Simulation summary

ordered GaSb0.25As0.75 in Amm2 was studied in DFT-PBEsol, where its volume equals 25.8 Å³/atom.
Within DFT-PBEsol, a neutral Cu antisite on the Ni site (CuNi) (site 1 of 3) in Al6Cu2Ni3Co in Amm2 (24-atom cell) is found to have a largest shift of a host atom of 0.033 Å.
AuNi2Ta in Fmmm was studied in DFT-r2SCAN, where its bulk modulus equals 228 GPa.
Within DFT-r2SCAN, a neutral Sc vacancy (next to 4 Ag and 9 Sc) in Sc4RuAg in P4/mmm (24-atom cell) is found to have a density of states within about 0.4 eV of the Fermi level of 0.888 states/eV per atom.